First-principles data

hydroxylated α-cristobalite SiO2(101) (single silanols, 4.9 OH/nm²), reaction Al-O-H* + TiCl4 → Al-O-TiCl3* + HCl (next cycle's ligand exchange; following O-H* + AlMe3 → O-AlMe2* + CH4 and then O-AlMe2* + H2O → O-AlMe(OH)* + CH4 and then O-AlMe(OH)* + H2O → O-Al(OH)2* + CH4; the grafted Al is bonded to one O and one OH of the surface), A_cell = 1.63 nm² by rev-vdW-DF2//r2SCAN+rVV10 (remark: r2SCAN+rVV10 missed its lab check on barriers; the starting surface has a lower form) -> energy barrier relative to the adsorbed reactants 0.63 eV, relative energy of the TS (separated reactants = 0) -0.34 eV, E(TS) − E(adsorbed products) 0.35 eV, overall barrier height including desorption, max(Ej − Ei) over all states i and later states j 0.63 eV